DFT results

HSE06 predicts that V_O near the SiO2/Si(111) interface (distance to interface 2 = 2.5 Å, in a-SiO2, Si coordination number 2) (remark: one site in one model; shallow levels aren't counted) has a thermodynamically stable charge state across the entire band gap of Si of 0.00 e.